First-principles data

Q: What does HSE06 give for a Na6AsBi(11-20) slab (P-6m2, #187) (5.2 Å film)?
A: The valence band maximum below the vacuum level is 3.1 eV.

Task: estimate the PBEsol result for calcium on the mercury site in cinnabar HgTe (1 in 12).
Answer: substitution energy -2.4 eV

Q: What does r2SCAN give for ordered MgSe0.125Te0.875 (Pmm2, #25)?
A: The volume per atom is 33 Å³ per atom.

Task: estimate the HSE06 result for a ZnV4C2S(11-20) slab (P-6m2, #187) (4.5 Å film).
Answer: WF 4.4 eV

Q: What does rVV10 give for SnTeS4 (Pmn21, #31)?
A: The electron effective mass is 0.20 mₑ.

Q: What does MACE-MPA-0 (machine-learned potential) give for a Si7C(100) slab (I-42m, #121) (5.2 Å film)?
A: The surface energy γ is 1.2 J/m2.

Q: What does r2SCAN give for a neutral vacant palladium site (site 3 of 4) in BiPd8Pt2 (P-1, #2) (33-atom cell)?
A: The density of electronic states g(E) within roughly 0.4 eV on either side of the Fermi level is 1.136 states/eV per atom.

Task: estimate the PBEsol result for silicon on the bismuth site in Bi3In3Se8 (R-3m, #166) (1 in 6).
Answer: substitution energy 0.7 eV

Task: estimate the r2SCAN+rVV10 result for the (110) surface of TiNb2Cu (P4mm) (6.9 Å film).
Answer: surface energy γ 2.3 J/m2

Task: estimate the RS-DDH result for Sn2CaS4 (Ama2, #40).
Answer: theoretical maximum gap around the Fermi energy 2.338 eV and theoretical highest occupied to lowest unoccupied eigenvalue gap 2.338 eV

Q: What does PET-OMat-S (machine-learned potential) give for CdPb2Se3 (P-3m1, #164)?
A: The lowest ω_opt(Γ) (< 0 if imaginary) is 36.22 1/cm.

Q: What does mBEEF give for MoNbHf4C4N2 (C2, #5) (remark: doubtful: it includes the strain energy of another functional's geometry)?
A: The formation energy per atom is -0.9 eV per atom.

Task: estimate the PBEsol result for Ru7NiV2Si6 (Fmm2, #42).
Answer: formation energy per atom -0.6 eV per atom

Q: What does r2SCAN give for S substituting for Te (site 3 of 3) in Zr5Te6 (P-3m1) (1 in 18)?
A: The substitution energy is -0.9 eV.

Task: estimate the r2SCAN result for Zn3BeSe3S (R3m, #160).
Answer: volume per atom 20 Å³ per atom

Task: estimate the HSE06 result for a Sn3Au3Sr(010) slab (Pmmn, #59) (11.2 Å film).
Answer: density of electronic states g(E) within roughly 0.2 eV on either side of the Fermi level 0.279 states/eV per atom

Q: What does HSE06 give for Y5Rh2Au (Fmmm)?
A: The density of electronic states g(E) within roughly 0.4 eV on either side of the Fermi level is 0.668 states/eV per atom.

Task: estimate the HSE06 result for a (11-20) slab of SnAlBaH (about 11 Å thick (on the ordered crystal's own axes), with Cl for the outermost H).
Answer: theoretical minimum direct band gap 0.967 eV

Task: estimate the HSE06 result for a CuPd2Ca2(100) slab (Fdd2, #43) (7.2 Å film) (remark: doubtful: it includes the strain energy of another functional's geometry).
Answer: surface energy γ 1.0 J/m2

Q: What does PBEsol give for erbium on the hafnium site (site 2 of 2) in NbHf2TiO8 (Pmm2, #25) (1 in 4)?
A: The density of electronic states g(E) within roughly 0.4 eV on either side of the Fermi level is 0.359 states/eV per atom, the spin polarization near the Fermi level is -48.53 %, the total spin magnetic moment of the cell is 2.689 μ_B and the largest local magnetic moment (spin contribution) is 2.677 μ_B.

Q: What does r2SCAN give for an Ag2SiAs2(110) slab (I-42d, #122) (14.4 Å film)?
A: The theoretical E_gap is 1.0 eV.

Task: estimate the r2SCAN result for DyLiRb2Br6 (P4/mmm, #123) (remark: doubtful: it includes the strain energy of another functional's geometry).
Answer: formation energy per atom -2.1 eV per atom

Q: What does WC give for a (001) slab of CeSbTe (about 9 Å thick, with Se for the outermost Te)?
A: The net magnetization is 0.2 μ_B/atom.

Task: estimate the LAK result for an AlTi3(10-10) slab (P63/mmc, #194) (14.8 Å film).
Answer: WF 3.6 eV